First-principles data

Formula  Space group  Case  Method  Average DOS within approximately ±0.4 eV of the Fermi level [states/eV per atom]
TaW$_{3}$S$_{5}$Te$_{3}$  Pm  -  BEEF-vdW  0.388
Pt$_{3}$Al  P4/mbm  Sn on the Pt site (Sn$_{\mathrm{Pt}}$) (site 3 of 3), 1 in 24  LAK  0.395
Ti$_{3}$InN$_{2}$  P6$_{3}$/mmc  neutral N vacancy (V$_{\mathrm{N}}$), 48-atom cell  r²SCAN  0.513
SrNi$_{2}$Ge$_{2}$  Fmmm  -  HSE  0.442